DFT results

With r²SCAN, we obtain for Cu15RhB16S32 (P-4, tetragonal) an ion-clamped dielectric constant (r²SCAN) of 8.49.

Calculations on Er2Sn2O7 (erbium tin oxide) (Fd-3m, cubic) with r²SCAN yield an ion-clamped dielectric constant (r²SCAN) of 4.00.

Calculations on AlVN2 (P63/mmc) with r²SCAN yield an ion-clamped dielectric constant (r²SCAN) of 14.85.

With r²SCAN, we obtain for chalcopyrite-ordered InGaAs2 an ion-clamped dielectric constant (r²SCAN) of 12.64.

With r²SCAN, we obtain for CuSi4P3 (Cm, monoclinic) an ion-clamped dielectric constant (r²SCAN) of 13.60.

Calculations on LiAlC (lithium aluminum carbide) (Pnma, orthorhombic) with r²SCAN yield an ion-clamped dielectric constant (r²SCAN) of 6.76.

With r²SCAN, we obtain for Ba7Sr6Hg(O2)14 (P-1) an ion-clamped dielectric constant (r²SCAN) of 3.43.

With r²SCAN, we obtain for high-temperature GeSe2 an ion-clamped dielectric constant (r²SCAN) of 5.88.

With r²SCAN, we obtain for α-Bi2O2(SeO3) an ion-clamped dielectric constant (r²SCAN) of 4.78.

With r²SCAN, we obtain for NaSn2F5 (sodium tin fluoride) (P42/nbc, tetragonal) an ion-clamped dielectric constant (r²SCAN) of 2.84.

Calculations on Li7AgCo8C32O32 (R3m, rhombohedral) with r²SCAN yield an ion-clamped dielectric constant (r²SCAN) of 2.57.

With r²SCAN, we obtain for CaLaAl3O7 (P21) an ion-clamped dielectric constant (r²SCAN) of 3.13.

With r²SCAN, we obtain for CaMgW2N4 (calcium magnesium tungsten nitride) (P-3m1, trigonal) an ion-clamped dielectric constant (r²SCAN) of 11.01.

Calculations on Ba2LuHfHO5 (Cmcm, orthorhombic) with r²SCAN yield an ion-clamped dielectric constant (r²SCAN) of 4.28.

With r²SCAN, we obtain for Cu6P2Se5S3 (Pm) an ion-clamped dielectric constant (r²SCAN) of 10.47.

With r²SCAN, we obtain for K5LaBi4Te10 (potassium lanthanum bismuth telluride) (C2/m, monoclinic) an ion-clamped dielectric constant (r²SCAN) of 8.82.

Calculations on Al2(AsO4)(PO4) (P3221, trigonal) with r²SCAN yield an ion-clamped dielectric constant (r²SCAN) of 2.44.

Calculations on KBaBiWO6 (P21/m) with r²SCAN yield an ion-clamped dielectric constant (r²SCAN) of 4.72.

With r²SCAN, we obtain for BaY2Te4 (barium yttrium telluride) (Pnma, orthorhombic) an ion-clamped dielectric constant (r²SCAN) of 7.51.

Calculations on Na2BiS2 (sodium bismuth sulfide) (P-1, triclinic) with r²SCAN yield an ion-clamped dielectric constant (r²SCAN) of 5.72.

Calculations on Cu3PSe2S2 (Pmn21, orthorhombic) with r²SCAN yield an ion-clamped dielectric constant (r²SCAN) of 9.94.

With r²SCAN, we obtain for ScIn3Se6 (scandium indium selenide) (R3, rhombohedral) an ion-clamped dielectric constant (r²SCAN) of 10.07.

Calculations on LaCdAsSe (P3m1, trigonal) with r²SCAN yield an ion-clamped dielectric constant (r²SCAN) of 8.96.

Calculations on LuCuSe2 (P63mc) with r²SCAN yield an ion-clamped dielectric constant (r²SCAN) of 8.47.